Computed values

According to HSE06+D3(BJ), HfSTe [Pm] (remark: doubtful: the smearing may have much effect on the result) has a theoretical band gap of 0.0 eV.
According to MACE-MPA-0 (machine-learned potential), Al$_{5}$Ni$_{2}$Ti$_{4}$ [P2/m, no. 10] (remark: doubtful: it relaxed to a cell whose proportions differ from the given one's by over 8%) has a θ$_{D}$ from elastic constants of 469.7 K.
According to r2SCAN+rVV10, Mo substituting for Pt in PtTe [R-3m, no. 166] (1 in every 14 substituted) has a cell parameter a of 3.975 Å, a length of lattice vector c of 20.22 Å, an avg. dopant–NN distance (6 neighbors) of 2.669 Å and a relative variation of the volume per atom of 0.507 %.
At the OFR2 level, AlY$_{2}$ [Pnma, no. 62] (remark: doubtful: it includes the strain energy of another functional's geometry) shows a formation energy of -0.3 eV/atom.
At the OFR2 level, the (010) GaZn$_{2}$Ir$_{3}$ surface [Cmmm, no. 65] (film thickness 6.4 Å) shows a work function φ of 5.0 eV.
According to PBEsol, a neutral vacancy on the Y sublattice in PtIr$_{3}$Y$_{2}$Si$_{4}$ [P-4m2, no. 115] (simulation box of 30 atoms) has a density of states N(E) averaged over approximately E$_{F}$ ± 0.4 eV of 0.489 states/eV per atom.
According to SOGGA, Mn2Cl2BrI [Cm] has a theoretical widest gap in the density of states around E$_{F}$ of 1.116 eV and a theoretical ε(lowest unoccupied) − ε(highest occupied) of 1.116 eV.
According to HISS, N substituting for S in TlSrSCl [R3m, no. 160] (1 in every 7 substituted) (remark: doubtful) has a theoretical widest gap in the density of states around E$_{F}$ of 2.218 eV.
According to PBEsol, Sn substituting for Ti (site 1 of 2) in BiTi$_{4}$N$_{2}$S [P-6m2, no. 187] (1 in every 16 substituted) has a density of states N(E) averaged over approximately E$_{F}$ ± 0.4 eV of 0.549 states/eV per atom.
At the HSE12s level, a (11-20) thin film of ordered InP$_{0.75}$Sb$_{0.25}$ (~11 Å thick ({110} of the parent cubic lattice), outermost Sb replaced by Bi) shows an E$_{vac}$ − E$_{CBM}$ of 3.9 eV.
At the BEEF-vdW level, a two-dimensional (2D) nanosheet of SnVSSe$_{3}$ [Pm, no. 6] (2 monolayers) shows an energy of cleavage of 0.2 J m⁻².
According to PET-OMat-S (machine-learned potential), the (100) Zn$_{4}$Sr$_{2}$Ba surface [Immm, no. 71] (film thickness 8.8 Å) has a surface energy γ of 0.4 J m⁻².